- first transition state in the aqueous cleavage of the Si-C bond of Si(OSiH3)3-CH3 (a cluster model of a low-k organosilicate) by water (helped by ethylenediamine), 3 further explicit waters, etchant at 1 mol/L, associative path; at this point: Si-O forms and H transfer: ωB97M-V/SMD//B3LYP-D4 Si–C(leaving group) Wiberg bond index 0.80, partial charge on the central Si from IAO population analysis 1.76 e, IAO partial charge of the leaving carbon atom -0.91 e, WBI of the forming Si–O bond 0.30
- the first transition state in the aqueous cleavage of the Si-C bond of Si(OH)F2-CH3 (a cluster model of a low-k organosilicate) by OH⁻, 3 further explicit waters, etchant at 1 mol/L, associative path; at this point: Si-O forms and 2 H transfers: ωB97M-V/SMD//B3LYP-D4 Si–C(leaving group) Wiberg bond index 0.79, partial charge on the central Si from IAO population analysis 1.89 e, IAO partial charge of the leaving carbon atom -0.94 e, WBI of the forming Si–O bond 0.27
- first intermediate in the aqueous cleavage of the Si-C bond of SiF3-CH3 (a cluster model of a low-k organosilicate) by OH⁻, 4 further explicit waters, etchant at 1 mol/L, associative path; at this point: adduct: ωB97M-V/SMD//B3LYP-D4 Si–C(leaving group) Wiberg bond index 0.78, partial charge on the central Si from IAO population analysis 1.90 e, IAO partial charge of the leaving carbon atom -0.94 e, WBI(Si–O, new bond) 0.69
- second transition state in the aqueous cleavage of the Si-C bond of Si(CH2SiH3)2F-CH2SiH3 (a cluster model of SiC or SiCO) by OH⁻, 3 further explicit waters, etchant at 1 mol/L, associative path; at this point: Si-C breaks and H transfer: ωB97M-V/SMD//B3LYP-D4 Si–C(leaving group) Wiberg bond index 0.18, partial charge on the central Si from IAO population analysis 1.71 e, IAO partial charge of the leaving carbon atom -1.20 e